First-principles data

We ran HSE06 on r²SCAN+rVV10 geometries on a (001) superlattice of rock-salt MgO and BeO (2 and 1 cation planes in turn, stress-free) (remark: not checked against measurements; the rock-salt cell is probably only metastable; functionals give different forms of the rock-salt cell) and found that its formation energy from 0.667 MgO (rock salt) + 0.333 BeO (wurtzite) is 379.9 meV per formula unit.